Simulation summary

PBEsol predicts that a neutral Eu self-interstitial in EuPO₄ (P2₁/c) (supercell size: 24 atoms) has a largest shift of a host atom of 0.446 Å.

r²SCAN gives a neutral Ru self-interstitial in Ru₃Te₈ (R3̄) (supercell size: 33 atoms) a largest shift of a host atom of 0.085 Å.